DFT results

According to r2SCAN+rVV10, Sc7NBr12 [R-3] has a calculated energy band gap of 0.00 eV.
At the DFT-HSE06 level, HgNp2Cl6 [C2/m, No. 12] shows a calculated energy band gap of 3.48 eV.
At the DFT-r2SCAN level, Ba2Sr2Zn3 [R-3m] shows a calculated energy band gap of 0.00 eV.
At the DFT-HSE06 level, Na4U3RuN8 [R-3m] shows a calculated energy band gap of 1.34 eV.
According to DFT-r2SCAN, LaRhPt [P-6m2, No. 187] has a calculated energy band gap of 0.00 eV.
At the DFT-HSE06 level, Tl3CaPu2Te6 [C2/m, No. 12] shows a calculated energy band gap of 0.00 eV.
According to DFT-r2SCAN, Na6CoS4 [P6_3mc, No. 186] has a calculated energy band gap of 1.71 eV.
At the DFT-HSE06 level, CsNa2BN2 [I4/mmm] shows a calculated energy band gap of 3.57 eV.
At the r2SCAN+rVV10 level, Ti2IrSe6 [C2/m, No. 12] shows a calculated energy band gap of 0.00 eV.
At the DFT-r2SCAN level, Ti9Cr4Ni [P6_3/mmc, No. 194] shows a calculated energy band gap of 0.00 eV.
According to DFT-r2SCAN, HfMnRu2 [Fm-3m] has a calculated energy band gap of 0.00 eV.
According to DFT-HSE06, CaBi2(O2)(PO4)2 [Fdd2, No. 43] has a calculated energy band gap of 3.10 eV.
At the DFT-HSE06 level, TlCu2HfBr8 [P-1, No. 2] shows a calculated energy band gap of 0.87 eV.
According to DFT-r2SCAN, SrMgGa3 [Cmcm, No. 63] has a calculated energy band gap of 0.00 eV.
According to DFT-HSE06, BaLaBiNiO6 [P1, No. 1] has a calculated energy band gap of 1.91 eV.
At the DFT-HSE06 level, C32H36FeN4 [P-1, No. 2] shows a calculated energy band gap of 1.44 eV.